DFT results

| Crystal | Symmetry | Case | Method | Remark | Result |
|---|---|---|---|---|---|
| Mo vacancy near the interface of h-BN on monolayer MoS2 | - | z = 3.1 Å into the ML MoS2 from interface 2, site with 6 S nearest neighbours | HISS | one site in one model; one charge is only metastable; the carrier is trapped on other atoms nearby; not converged with the cell's size; the same calculation in HSE06 missed its lab check | (-2/-3) charge transition level above the VBM of monolayer MoS2 2.53 eV |
| amorphous In-Ga-Zn oxide (In:Ga:Zn = 5:1:6) | - | In atom (bonded to 6 O; to 5 O without the defect; 2.67 Å from the defect) at interstitial H (charge +1; as a hydroxyl; nearest metals In at 2.5 Å, In at 2.7 Å, In at 2.7 Å, Zn at 2.8 Å and Zn at 3.0 Å) | LAK on r2SCAN geometries | such values missed their lab check, which had only other elements; a learned potential made the glass; the sign means little, as η is near 1 | QCC C_Q for In-115 -160 MHz |
| layered hexagonal (held flat) GaN with Mg on 25% of the cation sites and Nb on 12.5% of the cation sites | - | stress-free, one quasi-random Ga30Mg12Nb6N48 cell | DFT-LDA | not checked against measurements | energy relative to the wurtzite phase 189.5 meV per formula unit |
| the gas-phase reaction RhF3 → RhF2 + F | - | - | optB88-vdW//PBE0-D3(BJ) | not checked against measurements | ΔH_rxn at 298 K 315.2 kJ/mol |
| substitutional Cu on the Ta site in amorphous Ni50Ta50 | - | mean across local environments, one per site | r2SCAN meta-GGA | not checked against measurements; a learned potential made the glass; only 2 sites gave a value; sites were chosen for an easy hop of the host's atom | E_bind to an adjacent Ta vacancy (> 0 for attraction) -0.35 eV; migration energy for exchange with a neighbouring Ta vacancy 0.37 eV |
| SiC | P6_3mc | (0001) Shockley partial with b = 1/3⟨1-100⟩ and 30° character, 4H polytype, Burgers vector 1/3⟨1-100⟩, line along ⟨11-20⟩, glide plane (0001), core structure: shuffle set, without the glide set's core column, dipole array with cores 17 Å apart | r2SCAN meta-GGA | this method missed its lab check; the cell has little or no gap, so it may not be converged; the structures' cores lie at unlike spacings | average excess core energy per unit length of the C and Si cores over the most stable r2SCAN structure 0.868 eV/Å |
| In-Ga-Zn oxide (amorphous, 2:1:2 metal atomic ratio) | - | In atom (neighbours O at 2.12, 2.15, 2.17, 2.20 and 2.24 Å; nearest metal Ga at 2.96 Å; 2.19 Å from the defect) at an O vacancy (charge +1; the missing O was bonded to 2 In and 2 Zn; nearest metals Zn at 1.8 Å, Zn at 1.9 Å, In at 2.2 Å, In at 2.6 Å and Ga at 3.3 Å) | LAK on r2SCAN geometries | a learned potential made the glass; it may ionize in a larger cell; this form is never the stable one in HSE06 | s-like net spin within the atom's PAW radius 0.007 electrons; p-projected spin density integrated over the atomic PAW sphere 0.009 electrons; local d spin magnetization in the PAW sphere 0.007 electrons |
| formation of SiH3* and an adsorbed hydrogen atom from SiH4* on silicon-terminated C49-type TiSi2(021) (Miller indices for a < c < b) | - | - | r2SCAN+rVV10//rev-vdW-DF2 | not checked against measurements | ΔEr (each adsorbed species calculated separately) -1.35 eV |
| gas-phase dissociation Zr(NEtMe)3 → Zr(NEtMe)2 + NEtMe | - | - | r2SCAN-D4//ωB97X-D3(BJ) | not checked against measurements; a ground state's spin is unsure | BDE(0 K) 3.65 eV |
| gas-phase dissociative electron attachment e⁻ + AlEt2Cl → AlEt2 + Cl⁻ | - | - | PBE0-D3(BJ)//ωB97X-D3(BJ) | not checked against measurements | Eth (thermochemical, 0 K) 1.62 eV |
| H-terminated Si(001)-(2×1) with nonrebonded SB steps | - | reaction Si3H8(g) + H* → Si2H5* + SiH4(g) (exchange with a surface group; the molecule's Si atom gives one of its own H atoms to the leaving group, and takes the surface's) at a surface Si atom at a step's edge, surface cell area 4.73 nm² | ωB97M-V//r2SCAN+rVV10 | not checked against measurements | pre-reaction adsorption energy, negative when bound -0.49 eV; E_rxn (separated products vs. separated reactants) -0.31 eV; energy of reaction from isolated reactants to adsorbed products, before any product desorbs -0.55 eV; energy needed to release the adsorbed product into the gas phase 0.24 eV |
| the reaction cyclo[CCH(O)CH2CH2CCHCH2CH2]* + O* → cyclo[CCH(O)CH2CH2CCHCH2CH]* + OH* on Rh(111) | - | - | r2SCAN+rVV10//rev-vdW-DF2 | the same calculation in rev-vdW-DF2 missed its lab check; only an estimate, as no saddle converged; the slab's lower magnetic state isn't used | reaction barrier referenced to the separately adsorbed reactants 1.21 eV |